Simulation summary

DFT (PBEsol) run on K2Si4O9 (P-1), -2.4% uniaxial strain along [100] finished: distance from potassium to the furthest atom in its first coordination sphere = 3.084 Å, mean transverse strain ε_trans = 0.176 %